Simulation summary

Task: estimate the rev-vdW-DF2 result for the reaction Al(CH3)I* → AlI* + CH3* on Mo(111) (remark: this method missed its lab check).
Answer: activation energy from the adsorbed reactant 0.37 eV